Q: What does GGA-PBE give for Ti2TaNbSi8 (C222)?
A: The density of states within about 0.4 eV of the Fermi level is 0.278 states/eV per atom.

Task: estimate the PBE0@PBE result for a 2D form of molybdenum(VI) oxide-II (1 layer).
Answer: ionization potential 10.0 eV
When MoO3 (Pnma) is measured, the ionisation energy is 9.5 eV.

Q: What does MACE-MPA-0 (machine-learned potential) give for TiNbO4(010) (Cmmm) (6.7 Å film)?
A: The surface energy is 0.4 J/m².

Q: What does DFT-LDA give for a substitutional Ge impurity at the P site in Al2NP (P3m1) (1 in 9) (remark: doubtful: the moment doesn't fit the electron count, so bands are partly filled on this k-mesh)?
A: The net spin moment of the cell is 0.653 μB and the largest spin moment on one atom is 0.063 μB.

Task: estimate the MACE-MPA-0 (machine-learned potential) result for the (110) surface of Fe4Ni (I4/m) (8.9 Å film).
Answer: surface energy 2.7 J/m²

Task: estimate the GGA-PBEsol result for TiTaC2(110) (P4/mmm) (8.8 Å film).
Answer: surface energy 1.8 J/m²

Q: What does r²SCAN give for Al substituting for Si (site 2 of 3) in Sn3Ge4Si3 (Cm) (1 in 9)?
A: The calculated widest gap near the Fermi level is 0.268 eV and the calculated gap between filled and empty levels is 0.000 eV.

Q: What does GGA-PBE give for Fe2CoAg(110) (Pmmm) (6.4 Å film)?
A: The net moment is 1.8 μB per atom.